{"formula": "(101) surface of α-cristobalite SiO2 with a single-silanol density of 4.9 nm⁻²", "case": "etch step (*O)3HfF + HCl(g) → (*O)2HfClF···*OH (HCl adding across the Hf-O back bond; Hf in place of the reacting Si atom), cell area 1.63 nm²", "xc": "HSE06-D3(BJ)//r²SCAN+rVV10 with a ωB97M-V cluster correction", "remark": "r2SCAN+rVV10 missed its lab check on barriers", "transition-state energy (relative to the separated reactants) [eV]": -0.13, "reverse barrier [eV]": 0.56}
{"formula": "gaseous SiMe", "case": "name: methylsilicon", "xc": "ωB97X-D3(BJ)", "Si-C distance [Å]": 1.890}
{"formula": "HfCl4 adsorbed on Si(100)-(2×1) with one NH2 and one H per dimer, all NH2 on the same side of the row", "case": "undissociated, 0.85 molecules/nm²", "xc": "r²SCAN+rVV10", "net Bader charge on the adsorbate [e]": -0.16, "vacuum level shift on adsorption [eV]": 1.43}
{"formula": "reaction AlCpCl2* → AlCl2* + (Cp)* on Al/Ni-terminated NiAl(110)", "xc": "optB88-vdW//rev-vdW-DF2", "remark": "the same calculation in rev-vdW-DF2 missed its lab check", "activation barrier from the adsorbed reactant [eV]": 0.44, "energy of the transition state relative to the gas-phase reactant [eV]": -1.33}
{"formula": "HF adsorbed on amorphous Si3N4 (NH2: 4.3 nm⁻², NH: 4.3 nm⁻²)", "case": "undissociated, 0.86 molecules/nm²", "xc": "r²SCAN+rVV10", "remark": "one small patch, and a learned potential made the glass; the surface is metastable, as it has a lower form", "net Bader charge on the adsorbate [e]": -0.12, "vacuum level shift on adsorption [eV]": 0.30}
{"formula": "gas-phase ion-pair formation e⁻ + GeF4(thf) → GeF4⁻ + THF⁺ + e⁻", "case": "thf: tetrahydrofuran", "xc": "ωB97M-V//ωB97X-D3(BJ)", "remark": "not checked against measurements", "thermochemical threshold energy at 0 K [eV]": 8.35}
{"formula": "Al (aluminum)", "sg": "Fm-3m", "case": "randomly located hydrogen interstitial defects (H_i), 12.0 for every 100 atomic sites of the perfect crystal", "xc": "DFT (PBEsol)", "density [g/cm³]": 2.69, "volume change from the perfect crystal with as many sites (uncertain by 0.5 points or more) [%]": 3.1}
{"formula": "polar Pca2₁ ZrO2 containing Ga on 12.5% of cation sites together with compensating O-site vacancies on 3.12% of O sites", "case": "film orientation (111), biaxial strain +2%, alloy model: one Zr28Ga4O62 SQS, domain state: single, tensor axes: 1 = long axis, 3 = P direction from the fluorite reference", "xc": "r²SCAN+rVV10", "remark": "not checked against measurements; the polar phase is strongly distorted", "piezoelectric constant d33,f of a clamped film (along its normal) [pm/V]": 1.42}
{"formula": "RhTiSi", "sg": "Pnma", "case": "r²SCAN meta-GGA geometry, axes labelled c, a, b from longest to shortest", "xc": "r2SCAN meta-GGA", "ballistic conductance per area (across the (001) plane) [×10¹⁵ S/m²]": 0.528, "ballistic conductance per area (across the (100) plane) [×10¹⁵ S/m²]": 0.405, "ballistic conductance per area (across the (010) plane) [×10¹⁵ S/m²]": 0.513, "ballistic conductance per area (across the (110) plane) [×10¹⁵ S/m²]": 0.476, "ballistic conductance per area (across the (101) plane) [×10¹⁵ S/m²]": 0.482, "ballistic conductance per area (across the (011) plane) [×10¹⁵ S/m²]": 0.522}
{"formula": "SiClOC(CH3)(CHC(CH3)(O)) adsorbed on Si-terminated IrSi(011) (axes b < a < c)", "xc": "rev-vdW-DF2", "remark": "this method missed its lab check", "formation energy (against CH4(g), H2O(g), SiH4(g), HCl(g) and H2(g)) [eV]": 0.80}
{"formula": "amorphous In-Ga-Zn oxide (In:Ga:Zn = 1:1:2)", "case": "Ga atom (bonded to 4 O at 1.83 to 1.95 Å), defect-free, quenched sample 3", "xc": "r2SCAN meta-GGA", "remark": "such values missed their lab check; a learned potential made the glass", "quadrupole coupling C_Q of ⁷¹Ga [MHz]": -26.9, "field-gradient asymmetry η": 0.67}
{"formula": "amorphous 2:1:2 indium-gallium-zinc oxide", "case": "O atom (neighbours Ga at 1.88 Å (which has 4 O), Zn at 2.07 Å (4 O), In at 2.25 Å (6 O), In at 2.37 Å (5 O); 2.31 Å from the defect) at an O vacancy (charge +2; the missing O was bonded to 2 In and 1 Zn; nearest metals In at 2.1 Å, In at 2.4 Å, Zn at 2.7 Å, Ga at 3.1 Å and Zn at 3.4 Å)", "xc": "LAK ΔSCF on r²SCAN geometries", "remark": "not checked against measurements; a learned potential made the glass; without the cell's charged background, about 0.2 eV higher per unit of positive charge", "core-level O 1s binding-energy shift (relative to its element's mean in the defect-free film) [eV]": 0.58}
{"formula": "amorphous Ga-Zn-O with Ga:Zn = 5:1", "case": "Ga atom (with a share of the trapped electrons; neighbours O at 1.89, 1.90, 1.95 and 2.10 Å; nearest metal Ga at 2.38 Å; 1.45 Å from the defect) at an O vacancy holding one H (charge -1; as H on metal; the missing O was bonded to 2 Ga and 2 Zn; nearest metals Ga at 1.4 Å, Ga at 1.7 Å, Ga at 2.1 Å, Ga at 3.0 Å and Ga at 3.6 Å)", "xc": "HSE06 ΔSCF on r²SCAN geometries", "remark": "not checked against measurements; a learned potential made the glass; metals trap two of the electrons, and in HSE06 such forms are almost never as stable as charge +1; without the cell's charged background, about 0.2 eV higher per unit of positive charge", "core-level Ga 2p binding-energy shift (relative to its element's mean in the defect-free film) [eV]": -0.89}
{"formula": "H3O⁺-assisted hydrolysis of Si(CH3)2(OH)–CH3 (a cluster mimicking low-k organosilica) at the Si–C bond in water", "case": "dissociative mechanism, 3 additional explicit waters, etchant concentration 1 mol/L", "xc": "DLPNO-CCSD(T)/CBS//B3LYP-D4 plus ωB97M-V/SMD solvation", "remark": "this method missed its lab check; the change with temperature is unreliable; probably too high, as the hydronium must stay beside the bond", "log10 of the Eyring rate per bond in s⁻¹ (80 °C, 1 mol/L of etchant)": -13.8, "log10 of the Eyring rate per bond in s⁻¹ (160 °C, 1 mol/L of etchant)": -10.6}
{"formula": "amorphous In-Ga-Zn oxide (In:Ga:Zn = 1:3:6)", "case": "O atom (neighbours Zn at 1.92 Å (which has 4 O), Zn at 2.00 Å (5 O), In at 2.02 Å (4 O); 2.41 Å from the defect) at an O vacancy holding one H (charge -1; as H on metal; the missing O was bonded to 1 Ga and 2 Zn; nearest metals Ga at 1.5 Å, Zn at 1.7 Å, Zn at 1.8 Å, Zn at 2.7 Å and Ga at 3.3 Å)", "xc": "LAK ΔSCF on r²SCAN geometries", "remark": "not checked against measurements; a learned potential made the glass; metals trap two of the electrons, and in HSE06 such forms are almost never as stable as charge +1; without the cell's charged background, about 0.2 eV higher per unit of positive charge", "core-level O 1s binding-energy shift (relative to its element's mean in the defect-free film) [eV]": -0.71}
{"formula": "SrPt2Cd4", "sg": "P42/mnm", "case": "r2SCAN structure", "xc": "HSE06 + Boltzmann transport with a constant relaxation time", "remark": "the same calculation in r2SCAN missed its lab check on Hall coefficients for a constant mean free path; a component's sign depends on the scattering that is assumed", "ordinary weak-field Hall coefficient at 295 K (negative if electron-like) (field along a) [×10⁻¹⁰ m³/C]": 0.859, "ordinary weak-field Hall coefficient at 295 K (negative if electron-like) (field along c) [×10⁻¹⁰ m³/C]": 1.71, "ordinary weak-field Hall coefficient at 295 K (negative if electron-like) (averaged over directions) [×10⁻¹⁰ m³/C]": 1.14}
{"formula": "substrate-free ZrO2 film with a thickness of 6 cation layers, cut parallel to the (100) plane of the polar Pca21 crystal", "case": "polar axis along c, 1 HF adsorbed on each surface per 26 Å² cell", "xc": "r²SCAN+rVV10", "remark": "the same calculation in HSE06 missed its lab check; sensitive to the arrangement of H; the k-mesh can miss a band edge", "ionisation energy (from the bulk band edge, mean of both faces) [eV]": 7.99}
{"formula": "gas-phase ion-pair formation e⁻ + AlCl3(py) → AlCl2(py)⁺ + Cl⁻ + e⁻", "case": "py: pyridine", "xc": "B2GP-PLYP-D3(BJ)//ωB97X-D3(BJ)", "remark": "not checked against measurements", "thermochemical threshold energy at 0 K [eV]": 7.26}
{"formula": "GaN in the flat-layer P6_3/mmc-type hexagonal structure (planarity imposed), with Mg on 16.7% and Si on 16.7% of cation sites", "case": "no applied stress, one SQS realization with cell contents Ga32Mg8Si8N48", "xc": "HSE06 on r²SCAN+rVV10 geometries", "remark": "not checked against measurements", "highest filled level relative to the wurtzite phase's (aligned at the anions) [eV]": 0.21, "lowest empty level relative to the wurtzite phase's (aligned at the anions) [eV]": -0.01}
{"formula": "wurtzite beryllium oxide", "sg": "P6_3mc", "case": "nitrogen incorporated on the oxygen sublattice (N(O)), neutral defect, S = 1/2, concentration 1 × 10²⁰ cm⁻³, directionally averaged", "xc": "PBEsol (partly with r²SCAN force constants) + T-matrix and Boltzmann transport", "remark": "the same calculation in r2SCAN missed its lab check; leaves out scattering by the defect's spin or reorientation", "lattice thermal conductivity at 300 K (with only the defect's mass change) [W/(m K)]": 366, "lattice thermal conductivity at 300 K (with only the defect's force-constant change) [W/(m K)]": 187}
{"formula": "gas-phase dissociative electron attachment e⁻ + GaMe2(dmae) → GaMe2 + dmae⁻", "case": "dmae: 2-dimethylaminoethoxo", "xc": "B2GP-PLYP-D3(BJ)//ωB97X-D3(BJ)", "remark": "not checked against measurements", "thermochemical threshold energy at 0 K [eV]": 3.10}
{"formula": "gas-phase reaction PF4 → PF3 + F", "xc": "ωB97M-V//PBE0-D3(BJ)", "bond dissociation enthalpy at 298 K [kJ/mol]": 225.2, "Gibbs energy of reaction at 298 K and 1 bar [kJ/mol]": 187, "Gibbs energy of reaction at 500 K and 1 bar [kJ/mol]": 160, "Gibbs energy of reaction at 700 K and 1 bar [kJ/mol]": 134}
{"formula": "clean Mo(110)", "case": "reaction MoO2Br2 → MoO2Br* + Br* at a full inhibitor layer of acetylacetone (enol) (bound by Hacac → C5H7O2* + ½ H2; 3.3 per nm²), surface cell area 1.54 nm²", "xc": "r²SCAN+rVV10", "remark": "not checked against measurements; from a constrained structure, not a true saddle; the inhibitors move aside, over an unknown barrier; the top may be a constrained point on the way into the layer", "transition-state energy (relative to the separated reactants) [eV]": 1.00}
{"formula": "gas-phase DI process e⁻ + TaCl4(NSi2H6) → 2e⁻ + TaCl4⁺ + NSi2H6", "xc": "B2GP-PLYP-D3(BJ)//ωB97X-D3(BJ)", "remark": "not checked against measurements", "thermochemical threshold energy at 0 K [eV]": 11.26}
{"formula": "HfF2(OH) → HfF(OH) + F (gas phase)", "xc": "CCSD(T)//ωB97X-D3(BJ)", "remark": "not checked against measurements", "bond dissociation energy at 0 K [eV]": 6.53}
{"formula": "amorphous 5:1:3 indium-gallium-zinc oxide", "case": "O atom (bonded to 4 In; 3.65 Å from the defect) at interstitial H (charge -1; as a hydroxyl; nearest metals Zn at 2.7 Å, In at 2.8 Å, In at 2.8 Å, In at 2.8 Å and Zn at 2.9 Å)", "xc": "r2SCAN meta-GGA", "remark": "not checked against measurements; a learned potential made the glass; it may ionize in a larger cell; metals trap two of the electrons, and in HSE06 such forms are almost never as stable as charge +1; includes a lasting rearrangement of the glass; without the cell's charged background, about 0.2 eV higher per unit of positive charge; with the core hole its sign may differ", "initial-state O 1s binding-energy shift (relative to its element's mean in the defect-free film) [eV]": -0.26, "initial-state O 1s binding-energy shift (relative to the same atom without the defect) [eV]": 0.03}
{"formula": "Ni5Ga3", "sg": "Cmmm", "case": "(011) top surface, current along [100], single crystal with fully diffuse surfaces, with the a axis shorter than b", "xc": "r²SCAN + a Boltzmann size-effect model", "remark": "not checked against measurements; its bulk resistivity comes from a calculation that missed its lab check", "thin-film resistivity at 295 K (5 nm thick) [μΩ cm]": 23.4, "thin-film resistivity at 295 K (10 nm thick) [μΩ cm]": 17.5, "thin-film resistivity at 295 K (20 nm thick) [μΩ cm]": 14.3}
{"formula": "low-density amorphous structure of InGaZnO4 at 4.75 grams per cubic centimetre", "case": "O atom (bonded to 2 In and 2 Ga; 3.05 Å from the defect) at an O vacancy (charge 0; the missing O was bonded to 3 In; nearest metals In at 1.7 Å, In at 1.9 Å, In at 2.0 Å, Zn at 3.1 Å and Zn at 3.4 Å)", "xc": "r2SCAN meta-GGA", "remark": "such values missed their lab check; a learned potential made the glass; the sign means little, as η is near 1", "quadrupole coupling C_Q of ¹⁷O [MHz]": 1.88, "field-gradient asymmetry η": 0.91}
{"formula": "dissociation of TaF⁻ into Ta and F⁻ in the gas phase", "xc": "ωB97M-V//ωB97X-D3(BJ)", "remark": "not checked against measurements; includes a large, rough spin-orbit shift; an atom's spin-orbit lowering may be too small", "dissociation energy at 0 K [eV]": 3.12}
{"formula": "wurtzite Al0.67Sc0.33N with La on 4.17% of the cation sites", "case": "stress-free, one quasi-random Al30Sc16La2N48 cell", "xc": "DFT (PBEsol)", "longitudinal sound speed along c at open circuit [km/s]": 8.06}
{"formula": "HfO2/SiO2 on a (001)-oriented silicon substrate", "case": "O atom (bonded to 2 Si at 1.63 to 1.64 Å with an angle of 124°; 1.7 Å into the amorphous SiO2 from the SiO2/HfO2 interface nearest the channel's lower face) in a stack", "xc": "HSE06 ΔSCF", "remark": "atoms' shifts narrowly missed their lab check; one small model of the interface", "core-level O 1s binding-energy shift (relative to the mean line inside the amorphous SiO2 on the channel's upper face) [eV]": 0.32}
{"formula": "free-standing HfO2 slab (parent phase: tetragonal P42/nmc, orientation: (100), cation layers: 8)", "case": "5 adsorbed H2O per face per 37 Å² surface unit cell, indices based on a 3.6 × 3.6 × 5.2 Å unit cell", "xc": "r²SCAN+rVV10", "remark": "this method missed its lab check; it may have no barrier to the lower form; only metastable", "surface energy (mean of both faces, relative to the crystal and free H2O at 0 K) [J/m2]": -0.83}